rutile GeO2 [P42/mnm], vacancy of Ge, charge -1, spin 1/2, about Cs symmetry, nucleus: Ge with 6 O at 1.85 to 1.93 Å, 2.7 Å from the atom with the most spin; HSE (remark: the state is in doubt; the isotropic part lacks core polarization); smallest-magnitude principal value of the ⁷³Ge hyperfine tensor 4.78 MHz; ⁷³Ge principal hyperfine coupling constant of intermediate magnitude 4.82 MHz; germanium-73 hyperfine interaction along the principal axis of strongest coupling 5.12 MHz
zinc-blende SiGe [F-43m], P on Si's site next to a vacancy of Si, an ordered alloy, charge 0, spin 1/2, about C1 symmetry, nucleus: Ge with 1 P at 2.44 Å and 2 Si at 2.48 to 2.49 Å, 3.48 Å from the atom with the most spin; HSE (remark: the ground state is unsure; rough, as it's sensitive to the k-mesh; the isotropic part lacks core polarization); smallest-magnitude principal value of the ⁷³Ge hyperfine tensor -51.1 MHz; ⁷³Ge principal hyperfine coupling constant of intermediate magnitude -52.0 MHz; germanium-73 hyperfine interaction along the principal axis of strongest coupling -54.5 MHz